monoclinic C₁₄H₂₀Br₃IN₂ (space group C2/c), neutral vacancy on the Br sublattice, 8f (0.19, 0.43, 0.39), under bromine-rich growth conditions | r2SCAN+rVV10 | E_form: 1.25 eV
hexagonal lanthanum oxysulfide, neutral vacancy on the O sublattice, under oxygen-rich conditions | DFT-r2SCAN | E_form: 6.65 eV
FeCoAl2 (space group P4/mmm), neutral Al vacancy, Al-rich | DFT-r2SCAN (remark: ends as Fe on Al's site beside a vacancy of Fe) | E_form: 1.79 eV
orthorhombic Co₃C (tricobalt carbide) (space group Pnma), neutral vacancy on the Co sublattice, 8d site (0.18, 0.07, 0.67), Co-rich conditions | DFT-r2SCAN | E_form: 1.02 eV
cubic Ca₁₉In₈N₇ (space group Fm-3m), neutral vacancy on the N sublattice, 24e (0.17, 0, 0), N-rich environment | DFT-r2SCAN | E_form: 3.04 eV
2H-tungsten ditelluride (space group P6₃/mmc), neutral vacancy on the Te sublattice, under tellurium-rich conditions | r2SCAN+rVV10 | E_form: 2.78 eV
monoclinic Nb₁₂O₂₉ (space group C2/m), neutral vacancy on the O sublattice, 2a site (0, 0, 0), O-rich conditions | DFT-r2SCAN | E_form: 4.62 eV
tetragonal HfMn₂Pt₉ (space group P4/mmm), neutral vacancy on the Pt sublattice, Pt-rich chemical potential, lattice site 1c, frac. coords. [0.5, 0.5, 0] | DFT-r2SCAN | E_form: 1.71 eV
monoclinic Ti₄VPd (space group C2/m), neutral vacancy on the vanadium sublattice, under vanadium-rich conditions | DFT-r2SCAN | E_form: 1.66 eV
BaAu (space group Pnma), neutral Au vacancy, Au-rich | DFT-r2SCAN | E_form: 1.57 eV
NiV2O6 (space group P-1), neutral O vacancy, site 2i at 0.34 0.17 0.39, O-rich | r2SCAN+U | E_form: 2.74 eV
stannite-type copper manganese tin selenide, neutral vacancy on the Mn sublattice, under manganese-rich conditions | DFT-r2SCAN | E_form: 1.91 eV
tetragonal Y₂Si₃O₃N₄ (space group P-42₁m), neutral vacancy on the Si sublattice, 4e (0.36, 0.86, 0.05), Si-rich environment | DFT-r2SCAN | E_form: 8.22 eV
hexagonal Hf₄Al₃ (space group P6/mmm), neutral vacancy on the Al sublattice, under aluminum-rich conditions | DFT-r2SCAN | E_form: 3.20 eV
orthorhombic MgCd₂Se₂S (space group Cmc2₁), neutral vacancy on the Se sublattice, under selenium-rich conditions | r2SCAN+rVV10 | E_form: 3.15 eV
trigonal ZnSiF₆ (zinc hexafluorosilicate) (space group P-31c), neutral vacancy on the Zn sublattice, under zinc-rich conditions | DFT-r2SCAN | E_form: 10.33 eV